Calculated properties

CsCl-type YIr / r²SCAN / crystallographic density D$_{x}$ 11.70 g cm⁻³ / E$_{coh}$ per atom 6.48 eV atom⁻¹ / electronic density of states at the Fermi level N(E$_{F}$) 0.251 per eV per atom
Mg3Zn15Ge2F40 (P1) / r²SCAN / self-trapping energy for holes 1.75 eV / self-trapped hole level depth 3.30 eV